Calculated properties

With r2SCAN+rVV10, we obtain for a polar o-phase (Pca21) HfO₂ (101) film with 3 layers of metal ions and vacuum on both sides (polar axis c, bare, faces named by its polarization as cut) (remark: not checked against measurements; the film left that phase as it relaxed, and what it became depends on the search) an excess stress per surface in the direction of the 5.01 Å cell edge (positive values tensile) of -1.08 N/m, an excess stress per surface transverse to the 5.01 Å cell edge (positive values tensile) of 2.85 N/m and a magnitude of the excess shear force per unit length per face along the 5.01 Å cell edge of 0.33 N/m.